formula  symmetry  system  method  remark  result
In₅GaAs₆  P3m1, no. 156  -  PET-OMat-S (machine-learned potential)  -  enthalpy of formation -0.23 eV atom⁻¹
SnGeSi₂O₈  P3m1, no. 156  -  rigid-ion Morse (force field)  without LO-TO splitting  ω_max(Γ) 1146 1/cm
KNa₂SbI₆  P4/m, no. 83  -  GGA-PBE  -  ρ 3.391 g/cc; mean NN distance 3.162 angstrom; cell parameter a 8.770 angstrom; unit-cell edge length c 6.166 angstrom; average distance from the K site to its 6 nearest neighbors 3.450 angstrom
Ca₄SbBiO  I4mm, no. 107  -  MACE-MPA-0 (machine-learned potential)  -  lowest Γ-point phonon frequency excluding acoustic modes (imaginary reported as negative) 65.87 1/cm
anatase HfO2  I41/amd  +1.2% shear strain between [110] and [001]  GGA-PBEsol  -  mean NN distance 2.047 angstrom; shortest O nearest-neighbour distance 2.047 angstrom; maximum first-shell bond length around oxygen 2.117 angstrom
Li₂TiSiO₅  P4/nmm, no. 129  -  GGA-PBE  -  harmonic average of the effective mass of holes over crystal directions 1.540 m0
Cd₂SeTe  P3m1, no. 156  biaxially strained by +2.25% in the (0001) plane  GGA-PBE  without LO-TO splitting  ω_max(Γ) 161 1/cm
InGaSe2  -  sheet  LAK  doubtful  ionization potential (IP) 6.15 eV
BiSbTe₃  -  isolated sheet, ε_biax = +0.75% in plane  PBE+D3  -  strain energy E_s 0.926 meV per atom; mean normal membrane stress (tension positive) 0.600 N/m
SnGe3Se4  Pm  -  LDA  -  harmonic average of the effective mass of holes over crystal directions 0.330 m0; polycrystalline shear modulus in the Voigt-Reuss-Hill approximation 23.87 GPa; aggregate Young's modulus Y (VRH) 59.50 GPa; ν_VRH 0.246
MgHgI₄  P4̄m2, no. 115  biaxially strained by -0.75% in the (001) plane  CHGNet 0.3.0+D3(BJ) (machine-learned potential)  without LO-TO splitting  ω_max(Γ) 264 1/cm
Cu3Au-type PtCu₃  -  -  PW91  doubtful  Fermi-surface average of v_F 5.915 10⁵ m/s
YSc₂Ga₃N₆  C2, no. 5  -  GGA-PBEsol  -  average distance from the Ga site to its 6 nearest neighbors 2.189 angstrom
Al₄P₃As  Pm, no. 6  biaxially strained by +0.75% in the (100) plane  PET-OMAD-S+D3(BJ) (machine-learned potential)  -  volume per atom 20.7 A^3/atom
Ga₂NSb  Cm, no. 8  -  GGA-PBEsol  -  volume per atom 18.6 A^3/atom
ZrSi  Cmmm, no. 65  -  WC  -  near-Fermi-level density of states (DOS, window half-width ≈ 0.2 eV) 0.477 states/eV per atom; Fermi-surface average of v_F 4.352 10⁵ m/s